Compound, Space group, Functional, Result
LaNiIO6, "P312, #149", HSE06, computed direct band gap 3.97 eV
Ca2NbO4, "Pbam, #55", r2SCANh, computed direct band gap 1.75 eV; crystal density 4.47 g/cm³; formation energy with respect to competing phases 70 meV per atom
Cu3SiO4, "P4/n, #85", r2SCANh, computed direct band gap 1.39 eV; crystal density 4.96 g/cm³; formation energy with respect to competing phases 135 meV per atom
kesterite Ag2ZnSiSe4, -, HSE06, computed direct band gap 1.98 eV; computed energy gap including spin-orbit interaction 1.92 eV